First-principles data

[HSE06] RbLaO2 in R-3m: calculated bandgap energy = 4.85 eV
[HSE06+D3] B8Se6S9 in P63/m, #176: calculated bandgap energy = 2.50 eV
[r2SCAN+U+rVV10] Cr(OH)F2·H2O in Cmc21, #36: crystal density = 2.86 g/cc, E_compound − E_competing phases = 18 meV/atom
[r2SCAN+rVV10] Rb2TeSe4 in C2/m, #12, gap: G0W0, wavelength: 589, thickness: 500: calculated Kane energy EP of the lowest direct interband transition = 0.46 eV
[HSE06] Tc3S2Br5 in R3, #146: calculated smallest direct band-gap energy Eg,dir = 1.95 eV
[r2SCAN] Na6NbPS8 in F-43m: average volume per atom = 40.1 Å^3/atom
[HSE06] CuNaS in P63/mmc, #194: calculated smallest direct band-gap energy Eg,dir = 1.59 eV
[HSE06, on r2SCAN+rVV10's cells] Sr3P2S8 in P-3m1: HSE06 hydrostatic gap deformation potential ∂Eg/∂ln V = 2.91 eV, pressure coefficient of the HSE06 band gap = -67.0 meV per GPa
[r2SCAN] ReW2VB4 in Pmm2, #25: crystal density = 13.58 g/cc, E_compound − E_competing phases = 69 meV/atom, cohesive energy of the solid = 7.08 eV per atom, N(EF) = 0.51 per eV per atom
[PBEsol] V4O8H in Pm, #6: constant-volume pressure rise per kelvin at room temperature from DFT-PBEsol = 4.71 MPa/K
[r2SCAN+rVV10] LiHCO3·H2O in Pc: net spin moment = 0.00 μB/atom
[r2SCAN+U] CrMnO4 in P1, #1 (remark: the magnetic order is undecided): net spin moment = 0.83 μB/atom [lab value: Mn0.5Cr0.5O2 (alloy, orthorhombically distorted rutile, CaCl2 type, Pnnm): saturation moment per atom 0.107 μB]
[r2SCAN] CuCaAsF in P4/nmm, #129: crystal density = 5.02 g/cc, E_compound − E_competing phases = 30 meV/atom, cohesive energy of the solid = 4.35 eV per atom, N(EF) = 0.32 per eV per atom
[PBE] Ir2GdB2 in Fddd, #70: E_f = -0.74 eV per atom
[HSE06] BaNaAs in P-62m, #189: calculated smallest direct band-gap energy Eg,dir = 1.36 eV
[HSE06] Ca2MgP2 in Pmc21: net spin moment = 0.00 μB/atom
[r2SCAN] Zr2N2S in P-3m1, #164: crystal density = 5.52 g/cc, E_compound − E_competing phases = 11 meV/atom, cohesive energy of the solid = 6.75 eV per atom
[PBE] elpasolite-type AlNaCs2F6: calculated smallest direct band-gap energy Eg,dir = 6.69 eV
[r2SCAN] Al2Co in I4/mmm, #139: E_f = -0.39 eV per atom
[DD-RSH-CAM] AlNaS2 in R-3m, #166: calculated DD-RSH-CAM Eg(min. direct) − Eg(fundamental) = 0.55 eV
[r2SCAN] CoTiAs in Pnma, #62: crystal density = 7.57 g/cc, E_compound − E_competing phases = 95 meV/atom, cohesive energy of the solid = 4.86 eV per atom, N(EF) = 0.19 per eV per atom
[HSE06] KCrCl2 in C2/m: calculated smallest direct band-gap energy Eg,dir = 3.22 eV
[PBE] MgB2C2 in Pbcn, #60: average volume per atom = 9.6 Å^3/atom
[r2SCAN] Be2K2O3 in P21/c, #14: r2SCAN-calculated ε_inf = 2.34